- CsNaTe (P4/nmm), F on Te's site: r²SCAN+rVV10 with HSE06 band edges number of unpaired electrons in the +1 charge state 0.00, number of unpaired electrons in the 0 charge state 1
- (010) IrSrSi2 surface (Cmcm), terminated by a half layer of Sr, with Ir beneath: DFT-r2SCAN work function φ 2.3 eV
- (001) Ge3SeS2 surface (P21/m), Se-terminated, with Ge beneath, from the bulk band edges: DFT-HSE06 electron affinity χ 4.2 eV
- HfBa3F10 (Cmcm), Ba-site Sm (Sm_Ba), 4c position, (x, y, z) = (0, 0.11, 0.25): DFT-HSE06 (remark: 4f levels left out) (+1/0) CTL above the VBM 8.06 eV, (+1/0) CTL below the CBM 0.90 eV
- smithsonite (ZnCO3) (R-3c), O-site F (F_O): r²SCAN with HSE06 band edges emission linewidth at 300 K for hole capture by the 0 charge state 1.08 eV
- MgVO3 (Cmcm), (101) surface, ending in MgVO3 over MgVO3, from the bulk band edges: r²SCAN+U ionisation energy 5.1 eV
- Bi1.75V0.25Te3 (R-3m), random alloy: r²SCAN+rVV10 average magnitude of the local V spin moment (atomic spheres) 2.15 μ_B
- (01-18) InZnAsTe surface (R3m), InAs-terminated, with ZnTe beneath, from the bulk band edges: DFT-HSE06 ionisation energy 5.3 eV